Calculated properties

Sr$_{20}$Ag$_{33}$ (Immm); r2SCAN+rVV10; magnetic moment per atom: 0.0 μB per atom
Y$_{10}$O$_{9}$(O$_{2}$)$_{6}$ (C2/m); r2SCAN+rVV10; magnetic moment per atom: 0.0 μB per atom
antiperovskite AuCa3N; r2SCAN; magnetic moment per atom: 0.0 μB per atom
CuVO$_{3}$ (Pnma); r2SCAN+U; magnetic moment per atom: 0.0 μB per atom